Co4IrPtCu4Al6 [Fmm2]; DFT-r2SCAN (remark: doubtful: it includes the strain energy of another functional's geometry); formation energy -0.3 eV per atom
MgSc$_{2}$Se [R-3m, No. 166]; DFT (LDA) (remark: doubtful: it includes the strain energy of another functional's geometry); formation energy -0.8 eV per atom
NbCoP [Pnma, No. 62]; DFT-r2SCAN; formation energy -0.9 eV per atom
Mo4Se2STe5 [Cm]; r2SCAN+rVV10; formation energy -0.5 eV per atom